Calculated properties

Q: What does HSE06 give for a gallium–gallium defect pair (Ga(As)–Ga(As)) in zincblende gallium monoarsenide (charge -1, spin 1/2, about C1 symmetry, nucleus: As with 4 Ga at 2.45 to 2.47 Å, 3.99 Å from the atom with the most spin) (remark: sensitive to the k-mesh; rough, as it's sensitive to the k-mesh; the isotropic part lacks core polarization; in a test radical the isotropic part was over 25% off the all-electron value)?
A: The ⁷⁵As isotropic hyperfine coupling constant a_iso is 22.4 MHz and the axial hyperfine interaction parameter b for ⁷⁵As (where A∥ = a + 2b) is 14.7 MHz.